Simulation summary

thermal ALD of Ni2Si on Ni-terminated δ-Ni2Si(100) (axes b < a < c) from Ni(iPr-amd)2, then SiH3Cl, doses: 10 Pa for 2 s then 100 Pa for 10 s, with 5 s purges, iPr-amd: N,N'-diisopropylacetamidinate by a mean-field microkinetic model on r2SCAN+rVV10//rev-vdW-DF2 (worse than guessing on published processes) (remark: this model missed its lab check; growth from the precursor alone may be false; the model has no sink for the precursor's carbon, so any that stays limits growth; saturation is unsure, as dense layers rebuild the surface; no growth of Ni2Si, with solid C favoured; that may be false, as this functional puts deposition too far uphill) → net growth per cycle (GPC) of Ni at 200 °C 0.00 atoms/nm², net growth per cycle (GPC) of Si at 200 °C 0.00 atoms/nm²
NiSi₂ thermal ALD with alternating Ni(PF₃)₄ and SiH₃N(CH₃)₂ pulses, Ni(PF₃)₄ first, on Si-terminated NiSi₂(111), doses: 10 Pa for 2 s then 100 Pa for 10 s, with 5 s purges by a mean-field microkinetic model on r2SCAN+rVV10//rev-vdW-DF2 (worse than guessing on published processes) (remark: this model missed its lab check; no growth of NiSi2; that may be false, as this functional puts deposition too far uphill) → net growth per cycle (GPC) of Ni at 200 °C 0.00 atoms/nm², net growth per cycle (GPC) of Si at 200 °C 0.00 atoms/nm², net growth per cycle (GPC) of Ni at 300 °C 0.00 atoms/nm², net growth per cycle (GPC) of Si at 300 °C 0.00 atoms/nm², net growth per cycle (GPC) of Ni at 400 °C 0.00 atoms/nm², net growth per cycle (GPC) of Si at 400 °C 0.00 atoms/nm²
thermal NiSi ALD with the precursor [Ni(tmeda)Cl₂] pulsed before the co-reactant Si₃H₈ on the mixed Ni–Si termination of NiSi(111), doses: 10 Pa for 2 s then 100 Pa for 10 s, with 5 s purges, tmeda: tetramethylethylenediamine by a mean-field microkinetic model on optB88-vdW//rev-vdW-DF2 (worse than guessing on published processes) (remark: this model missed its lab check; growth from the precursor alone may be false; the model has no sink for the precursor's carbon, so any that stays limits growth; some by-products' volatility is assumed; self-limited growth, off the film's composition; the amount may depend on the film's assumed reach) → net growth per cycle (GPC) of Ni at 200 °C 12 atoms/nm², net growth per cycle (GPC) of Si at 200 °C 25 atoms/nm², net growth per cycle (GPC) of Ni at 300 °C 19 atoms/nm², net growth per cycle (GPC) of Si at 300 °C 38 atoms/nm², net growth per cycle (GPC) of Ni at 400 °C 21 atoms/nm², net growth per cycle (GPC) of Si at 400 °C 43 atoms/nm²